Calculated properties

| Crystal | Symmetry | Case | Theory | Remark | Result |
|---|---|---|---|---|---|
| bare W(110) | - | C atom (bonded to 2 H, C and Ga, and to W of the surface; one of 3 alike) of intact adsorbed GaEt3, coverage 0.88 per nm² | r²SCAN ΔSCF on r²SCAN+rVV10 geometries | its lab check passed, but had no case like this; at best metastable, as a reacted form is lower | binding energy of the C 1s photoemission line (zero at the Fermi level, calibrated using one measured line) 283.63 eV |
| the transition state of the gas-phase protolysis GeH3OCH3 + CH3OH → GeH2(OCH3)2 + H2 | - | singlet path | ωB97X-D3(BJ) | - | forming H–H bond length 1.12 Å; MBO(H–H) for the bond being formed 0.42 |
| amorphous Ga2O3 | - | Ga atom (bonded to 4 O; 3.93 Å from the defect) at an O vacancy holding one H (charge +1; as H on metal; the missing O was bonded to 3 Ga; nearest metals Ga at 1.6 Å, Ga at 2.8 Å, Ga at 3.0 Å, Ga at 3.1 Å and Ga at 3.3 Å) | r2SCAN | such values missed their lab check; a learned potential made the glass | NQCC C_Q for Ga-71 15.4 MHz; η (EFG) 0.75 |
| gaseous Hf(NMe2)3(OiPr) | - | name: tris(dimethylamido)(isopropoxo)hafnium | G0W0@ωB97X-D3(BJ)//ωB97X-D3(BJ) | not checked against measurements | binding energy of occupied level 7 counted down from the HOMO, degenerate levels counted once 13.6 eV; binding energy of occupied level 8 counted down from the HOMO, degenerate levels counted once 14.7 eV; binding energy of occupied level 9 counted down from the HOMO, degenerate levels counted once 15.2 eV; binding energy of occupied level 10 counted down from the HOMO, degenerate levels counted once 15.3 eV; binding energy of occupied level 11 counted down from the HOMO, degenerate levels counted once 15.7 eV; binding energy of occupied level 12 counted down from the HOMO, degenerate levels counted once 16.0 eV |
| clean α-Al2O3(0001) surface | - | In atom (bonded to 3 Cl, and to 3 O of the surface) of intact adsorbed InCl3, adsorbate coverage of 0.73 per nm² | PBEsol ΔSCF on r²SCAN+rVV10 geometries | its lab check passed, but had no case like this; its calibration, in a metal, may not carry over | In 3d5/2 BE (vs. E_vac of the adsorbate-free surface, one-point calibration to experiment) 451.02 eV |
| wurtzite aluminum nitride | - | Hf incorporated on the Al sublattice (Hf_Al), charge -1, spin 1, about Cs symmetry, nucleus: Al with 4 N at 1.87 to 1.91 Å, 5.35 Å from the atom with the most spin, mean of 2 alike | DD-PBE0 on HSE06 geometries | the ground state is unsure | ²⁷Al quadrupolar coupling constant 2.68 MHz; Voronoi spin population of the atom 0.007 electrons |
| a-InGaZnO4 obtained at a quenching rate of 3 K ps⁻¹ | - | In atom (neighbours O at 2.04, 2.07, 2.09, 2.11 and 2.34 Å; nearest metal Zn at 3.04 Å; 3.65 Å from the defect) at an O vacancy holding one H (charge 0; as H on metal; the missing O was bonded to 1 In and 2 Ga; nearest metals Ga at 1.8 Å, Ga at 2.2 Å, In at 2.4 Å, In at 3.2 Å and In at 3.7 Å) | r2SCAN | a learned potential made the glass; it may ionize in a larger cell; this form is never the stable one in HSE06 | local s spin magnetization inside the PAW sphere 0.006 electrons; p contribution to the atom's net spin in its projector augmented-wave (PAW) sphere 0.001 electrons; d spin density integrated over the atom's PAW sphere 0.000 electrons |
| surface-hydroxylated m-HfO2(001) (7.6 OH_br/nm²) | - | surface Hf atom (bonded to 6 O, and to O of the adsorbate; 1.1 Å below the adsorbate-free surface's top heavy atom) beside the adsorbed product of the step O-HfCl3* + H2O → O-HfCl2(OH)* + HCl (earlier: HfCl4 binds at O-H and loses Cl as HCl), adsorbate coverage of 0.95 per nm² | HSE06 ΔSCF on r²SCAN+rVV10 geometries | its lab check passed, but had no case like this; its calibration, in a metal, may not carry over; the product may have lower forms; less sure for a transition metal in a compound | Hf 4f7/2 BE (vs. E_vac of the adsorbate-free surface, one-point calibration to experiment) 21.67 eV |
| rutile GeO2 | P42/mnm | interstitial B, charge +3, no free-carrier scattering, 1e20 defects/cm³ | r²SCAN + T-matrix and Boltzmann transport | this method missed its lab check on dopants that give free carriers; the defect's scattering is probably a little low | 300 K lattice thermal conductivity k⊥c 31.6 W/mK; lattice thermal conductivity along the c axis at 300 K 48.0 W/mK |
| CH3CH(CH3)OH* → CH3CH(CH2)OH* + H* on Ru(0001) precovered with 2.0 CH2CHCHCH2/nm² | - | 1.02 nm² of surface per periodic cell | rev-vdW-DF2 | this method missed its lab check on clean surfaces' barriers; any barrier to entering the layer is left out | transition-state energy relative to the gas-phase reactant 0.09 eV |
| tetragonal polymorph of ZrO2 (P42/nmc) with 3.12% of its cation sites taken by Mg and 6.25% by Ta | - | zero pressure, one Zr29Ta2MgO64 SQS | HSE06 on r²SCAN+rVV10 geometries | not checked against measurements | shift of the highest occupied level from its position in the polar Pca2_1 phase, using anion alignment -0.18 eV; ΔEC relative to the polar Pca21 phase (aligned at the anions) 0.14 eV |
| reaction Ni(iPr-amd)* + H* → Ni* + HiPr-amd* on Al-terminated NiAl(100) | - | HiPr-amd: N,N'-diisopropylacetamidine, iPr-amd: N,N'-diisopropylacetamidinate | r²SCAN+rVV10//rev-vdW-DF2 | the same calculation in rev-vdW-DF2 missed its lab check | transition-state energy relative to the separately adsorbed reactants 1.44 eV |
| amorphous In-Ga oxide (In:Ga = 2:1) | - | O atom (neighbours In at 2.07 Å (which has 5 O), In at 2.15 Å (6 O), In at 2.33 Å (7 O), In at 2.38 Å (7 O); 3.71 Å from the defect) at an O vacancy holding one H (charge 0; as H on metal; the missing O was bonded to 2 In and 2 Ga; nearest metals In at 1.8 Å, Ga at 2.1 Å, In at 2.5 Å, Ga at 2.9 Å and In at 3.0 Å) | HSE06 on r²SCAN geometries | not checked against measurements; a learned potential made the glass; it may ionize in a larger cell; this form is never the stable one in HSE06 | A_iso(¹⁷O) -26.0 MHz; principal ¹⁷O HFCC (smallest in magnitude) -17.0 MHz; intermediate-magnitude principal value of the ¹⁷O hyperfine tensor -17.1 MHz; ¹⁷O HFC tensor principal value of greatest magnitude -44.0 MHz |
| α-cristobalite SiO2(101) slab bearing 4.9 single silanols (≡Si-OH) per square nanometer of surface | - | band of the antisymmetric deformation of CH3 bonded to O (6 modes per cell) at the reacting site before the step O-Hf(OMe)3* + H2O → O-Hf(OH)(OMe)2* + MeOH (earlier: Hf(OMe)4 monomer binds at O-H and loses OMe as MeOH), cell covering 1.6 square nanometres | PBEsol | not checked against measurements | IIR per cell (E ⊥ surface) 6.3 km/mol |
| amorphous oxide of In and Zn in the atomic ratio 1:2 | - | O atom (bonded to 1 In and 3 Zn; 2.53 Å from the defect) at interstitial H (charge -1; as H on metal; nearest metals Zn at 1.8 Å, In at 2.0 Å, In at 2.1 Å, Zn at 2.9 Å and Zn at 2.9 Å) | LAK on r²SCAN geometries | such values missed their lab check; a learned potential made the glass; usually not the lowest form at this charge; includes a lasting rearrangement of the glass | ¹⁷O quadrupolar coupling constant C_Q -2.86 MHz |
| zinc-blende ZnTe | - | Be incorporated on the Zn sublattice (Be_Zn) | DD-RSH-CAM | - | distance between Be and its nearest neighbor Te in the 0 charge state 2.45 Å; Be displacement from the ideal lattice site, charge state 0 0.03 Å |
| c-SrTiO3:Cl (Pm-3m) with Cl_O on 2.08% of O sites, 1.0×10²¹ cm⁻³ | - | periodic dopants in the neutral charge state, lattice vectors of the r2SCAN-relaxed undoped host, spin-orbit effects omitted | r2SCAN | not checked against measurements; forms that distort the whole host were lower | VBM energy of the doped crystal relative to the pristine VBM, after alignment at the host cores -0.051 eV; fraction of spectral weight preserved at the valence band edge 96 %; Cl contribution to the valence band maximum 1.1 %; host-core-aligned shift of the conduction band minimum (CBM) with doping 0.059 eV; Bloch spectral weight of the CB edge 96 %; CBM weight on Cl 0.2 % |
| Zr monomer at an A step (square microfacet) on Rh(111) | - | - | RPBE | the same calculation in r2SCAN+rVV10 missed its lab check on metal adatoms | atomic adsorption energy at the ascending step edge, relative to the free atom (negative if bound) -7.869 eV |
| Co(0001): AlH2(acac)* -> AlH2* + acac* | - | acac: acetylacetonate | RPBE//rev-vdW-DF2 | the path may rise further; only an estimate, as no saddle converged; a reactant or product has no intact minimum; the reactant is unbound in this method, so this means little | ETS − EIS, with the adsorbed reactant as initial state 1.01 eV |
| iridium | Fm-3m, #225 | Mn impurity on the (111) surface, unreconstructed stepped (332) slab, type-B close-packed step edge with a triangular microfacet, terraces 12.5 Å across, 8.1 Å of step per Mn atom | PBEsol | the same calculation in r2SCAN+rVV10 missed its lab check | terrace-to-step segregation energy (lowest-energy site on each, positive for enrichment at steps) 0.40 eV; change in step energy per unit length on moving Mn from the terrace to the step -49 meV/Å; base-10 logarithm of the occupation of the most favourable step site relative to the most favourable terrace site (dilute Boltzmann approximation, 25 °C) 6.7; base-10 logarithm of the occupation of the most favourable step site relative to the most favourable terrace site (dilute Boltzmann approximation, 200 °C) 4.2; base-10 logarithm of the occupation of the most favourable step site relative to the most favourable terrace site (dilute Boltzmann approximation, 400 °C) 3.0 |
| gaseous IrO2Cl2 | - | name: dichlorodioxoiridium | binary-encounter-Bethe (BEB) theory on G0W0 levels//ωB97X-D3(BJ) | not checked against measurements | maximum total electron ionization cross section σ_max 14.4 Å²; electron energy E_max at peak ionization cross section 82 eV |
| O-covered buckled-dimer Si0.5Ge0.5(100)-p(2×2) (9.8 O per nm², starting from the bare surface) | - | reaction 1/2 O2(g) → O(surface), simulation cell with a 1.23 nm² cross-section parallel to the surface | r²SCAN+rVV10 | this method missed its lab check on metals; a rebuilt layer, which a real surface needn't reach; one random arrangement of the alloy | mean reaction energy between zero coverage and this coverage -4.20 eV; mean differential reaction energy over the coverage step from 6.5 per nm² to this coverage -4.25 eV |
| MnCl2(10-14) | - | reaction Mn(SCH3)* + Cl* + CH3SH(g) → Mn(SCH3)2* + HCl(g) at a top Mn atom (originally bonded to 5 Cl), 1.58 nm² cell | RPBE//r²SCAN+rVV10 | not checked against measurements | reaction energy of the ligand's uptake 0.53 eV |
| bare Si(100), with buckled dimers (p(2×2)) | - | one impact of a neutral 25 eV Ar atom, incident at 75° from the normal, on a line that passes 0.90 Å from Si at the top and 1.96 Å from Si 0.7 Å below the top, slab at 0 K | r2SCAN | not checked against measurements; one trajectory, not a mean; too near zero to tell its sign | ΔE from the pre-impact slab and free projectile to the relaxed slab and everything that left it, at rest 0.26 eV |